Computed values

Crystal; Case; Theory; Remark; Result
bare InAs(110); "surface In atom (bonded to 3 As, and to N of the adsorbate; 0.2 Å below the adsorbate-free surface's top heavy atom) beside the adsorbed product of the step SiMe3(NMe2) → SiMe3* + NMe2*, coverage 0.64 per nm²"; HSE06 ΔSCF on r2SCAN+rVV10 geometries; "its lab check passed, but had no case like this; the product may have lower forms"; core-level In 3d5/2 binding-energy shift (relative to the substrate's own line) -0.36 eV
amorphous Si2N2O with 1.7 NH2, 3.4 OH and 3.4 NH per nm²; In atom (bonded to 3 C, and to O of the surface) of intact adsorbed InMe3, coverage 0.85 per nm²; r2SCAN ΔSCF on r2SCAN+rVV10 geometries; "not checked against measurements; one small patch, and a learned potential made the glass; the surface is metastable, as it has a lower form"; "core-level In 3d5/2 binding-energy shift (relative to In bonded to 3 C in gaseous InMe3) -1.64 eV; initial-state part of the In 3d5/2 shift (relative to In bonded to 3 C in gaseous InMe3) -0.64 eV; final-state (screening) part of the In 3d5/2 shift (relative to In bonded to 3 C in gaseous InMe3) -1.00 eV"
bare (111) slab of bixbyite-phase In2O3; "surface In atom (bonded to 5 O, and to Br of the adsorbate; 0.9 Å below the adsorbate-free surface's top heavy atom; one of 2 alike) beside reacted HBr (split into Br (on In) and H (on O)), at a coverage of 0.56/nm²"; HSE06 ΔSCF on r2SCAN+rVV10 geometries; "its lab check passed, but had no case like this; other products may be lower"; core-level In 3d5/2 binding-energy shift (relative to the substrate's own line) 0.23 eV
hydroxylated rutile SnO2(110), with 4.7 terminal OH and 4.7 bridging OH per nm²; "In atom (in CH3In; bonded to C, and to 4 O of the surface) of the adsorbed product of the step O-H* + O-InMe2* → (O)2InMe* + CH4 (earlier: InMe3 binds at O-H and loses Me as CH4), coverage 0.78 per nm²"; HSE06 ΔSCF on r2SCAN+rVV10 geometries; "not checked against measurements; the product may have lower forms"; core-level In 3d5/2 binding-energy shift (relative to In bonded to 3 C in gaseous InMe3) -0.10 eV